Calculated properties

HSE06 on r2SCAN geometries run on amorphous InGaZnO4 with a low mass density of 5.53 g cm⁻³, In atom (neighbours O at 2.11, 2.15, 2.18, 2.21, 2.21 and 2.24 Å; nearest metal Ga at 2.94 Å; 4.65 Å from the defect) at an O vacancy (charge +1; the missing O was bonded to 2 Ga and 3 Zn; nearest metals Ga at 1.6 Å, Zn at 2.3 Å, Zn at 2.4 Å, Ga at 2.4 Å and Zn at 2.4 Å) (remark: not checked against measurements; a learned potential made the glass; this method's Ga and In couplings were 30 to 70% too small in two measured radicals; the isotropic part lacks core polarization; this form is never the stable one in HSE06) finished: isotropic hyperfine interaction with the indium-115 nucleus = 82.6 MHz, principal ¹¹⁵In hyperfine coupling constant of least magnitude = 80.4 MHz, ¹¹⁵In hyperfine coupling tensor principal component (intermediate in magnitude) = 80.8 MHz, principal ¹¹⁵In hyperfine coupling constant of greatest magnitude = 86.5 MHz